Calculated properties

At the MACE-MPA-0 (machine-learned potential) level, the (100) surface of Sr2MnO3F (space group P4/nmm) (5.7 Å film) (remark: not the ground state) shows a surface energy of 0.84 J/m².
At the PET-MAD-S 1.6 (machine-learned potential) level, ordered AgTe₀.₅S₀.₅ (space group Cmc2₁) shows an energy of formation of -0.06 eV per atom.
At the r2SCAN meta-GGA level, Ba₃In₂As₂P₂ (space group Cm) shows an energy of formation of -1.01 eV per atom.
At the rVV10 level, a sheet of InClBr2 (space group P1) (2 layers) shows a cleavage energy of 0.24 J/m².
At the HSE06 hybrid DFT level, an antimony substitutional on selenium (Sb_Se) (site 1 of 2) in MgZn₅Se₄Te₂ (space group P31m) (on 1 of 12 sublattice sites) (remark: doubtful: it includes the strain energy of another functional's geometry) shows a substitution energy of 3.14 eV.
According to mTASK, Mg substituting for Si in tetragonal SiS2 (space group I-42d) (1 in 8) has a net spin moment of the cell of 1.991 μB and a largest spin moment on one atom of 0.235 μB.
According to HSEsol, Sc₂PtRh₇In₆ (space group Pm) has a calculated band gap of 0.00 eV.
At the r2SCAN+D3(BJ) level, the Rh₃In (100) surface (space group Pmmn) (9.0 Å thick film) shows a surface energy of 1.98 J/m².
At the DFT (PBEsol) level, Pb4S3Se (space group P21/m) shows an elastic Debye temperature of 224.4 K.
According to HSE06 hybrid DFT, an antimony substitutional on germanium (Sb_Ge) in Cu₂GeSSe₂ (space group Cm) (on 1 of 5 sublattice sites) has a substitution energy of 0.53 eV.
According to DFT (PBEsol), the (11-20) surface of RbEuS2 (space group R-3m) (6.2 Å film) has a surface energy of 0.63 J/m².
According to BEEF-vdW, a gold substitutional on zinc (Au_Zn) (site 2 of 2) in Zn₃Ta₂O₈ (space group C2/c) (on 1 of 6 sublattice sites) has a net spin moment of the cell of 0.999 μB and a largest spin moment on one atom of 0.467 μB.
At the PET-OMat-S (machine-learned potential) level, Sr₄Mn₃ReSi₄ (space group I4̄2m) shows a shear modulus (Hill average) of 30.10 GPa, a Young's modulus (Hill average) of 74.48 GPa, a highest zone-centre vibration of the computed cell of 369.3 cm⁻¹, a Poisson's ratio (Hill average) of 0.237, a longitudinal speed of sound in a polycrystal of 4.301 km/s and a transverse speed of sound in a polycrystal of 2.525 km/s.
According to DFT-LDA, the MnCoCdSi (110) surface (space group P4mm) (3.9 Å thick film) has a calculated band gap of 0.00 eV.
According to DFT (PBEsol), CaLa2RhS6 (space group R-3) has an energy of formation of -1.54 eV per atom.
According to DFT-LDA, the (110) surface of MoCo2Al (space group P4/mmm) (3.8 Å film) (remark: doubtful: it includes the strain energy of another functional's geometry) has a surface energy of 3.01 J/m².
At the HISS level, HfIrGe (space group P6₃mc) shows a density of states within about 0.4 eV of the Fermi level of 0.406 states/eV per atom.
At the optB88-vdW level, Ca₃AuIn₃Ge₂ (space group P6̄2m) shows a density of states within about 0.4 eV of the Fermi level of 0.238 states/eV per atom.
At the PET-OMat-S (machine-learned potential) level, CoPd3Se6 (space group R-3) shows a shear modulus (Hill average) of 17.80 GPa, a Young's modulus (Hill average) of 46.03 GPa, an elastic constant C11 of 98.49 GPa, an elastic constant C12 of 46.97 GPa, an elastic constant C13 of 23.56 GPa and an elastic constant C33 of 28.79 GPa.
According to r2SCAN meta-GGA, the neutral oxygen vacancy (V_O) (site 4 of 4) in MgCdZn₆O₈ (space group P3m1) (32 atoms per supercell) has a mean outward shift of the defect site's first shell of neighbours of -0.156 Å and a largest shift of a host atom of 0.489 Å.
According to r2SCAN+SOC, Mg2TaN3 (space group C2/c) has a mean electron mass of 0.61 electron masses.
Experiment gives HfGeTe (P4/nmm) a = 3.87, c = 8.5 Å (tetragonal) and a density of 9.88 g/cm³ (tetragonal, X-ray density). According to DFT (PBEsol), HfGeTe (space group P4/nmm) has a lattice constant a of 3.838 Å, a lattice constant c of 8.443 Å, a density of 10.11 g/cm³, a mean distance to the nearest neighbour of 2.828 Å and a shortest distance between two atoms of 2.714 Å.
According to DFT-LDA, W₂ReS₄Se₂ (space group Cm) has a density of states within about 0.2 eV of the Fermi level of 0.521 states/eV per atom.
According to HSE06 hybrid DFT, Mg₂AuSn (space group P4/mmm) (remark: doubtful: it includes the strain energy of another functional's geometry) has an energy of formation of -0.33 eV per atom.
At the DFT (PBEsol) level, the Ni₂AuCu₈ (001) surface (space group C2/m) (16.5 Å thick film) shows a calculated band gap of 0.00 eV.
According to HSE06+D3(BJ), a sheet of HBiSe₂O₆ (space group Cmc2₁) (1-layer) (remark: doubtful: it includes the strain energy of another functional's geometry) has an energy of formation of -0.89 eV per atom.
According to SevenNet-0 (machine-learned potential), Nb₆MoCr (space group I4/mmm) has an energy of formation of -0.01 eV per atom.
At the BEEF-vdW level, a zinc substitutional on indium (Zn_In) in Hf₆RuIn₂ (space group P6̄2m) (on 1 of 6 sublattice sites) shows a density of states within about 0.4 eV of the Fermi level of 1.072 states/eV per atom.
At the rev-vdW-DF2 level, WRh3 (space group P63/mmc) shows a density of states within about 0.4 eV of the Fermi level of 0.698 states/eV per atom.
At the r2SCAN meta-GGA level, a neutral zirconium-on-hafnium antisite (Zr_Hf) in HfZr₂CrN₄ (space group I4̄m2) (32 atoms per supercell) shows a density of states within about 0.4 eV of the Fermi level of 0.321 states/eV per atom, a spin polarisation near the Fermi level of 27.67 %, a net spin moment of the cell of 12.35 μB and a largest spin moment on one atom of 2.909 μB.
At the HISS level, Ti7WSn2C4P2 (space group P3m1) (middle pair) (remark: doubtful: it includes the strain energy of another functional's geometry) shows an interaction energy of the pair (negative for attraction) of 0.047 eV.
At the HSE06 hybrid DFT level, the neutral lead vacancy (V_Pb) (next to 3 S and 3 Se) in Mg₂Pb₃S₄Se (space group C2/m) (30-atom host supercell, chemical potentials taken from the elemental phases) (remark: doubtful: it includes the strain energy of another functional's geometry) shows a defect formation energy of 2.26 eV.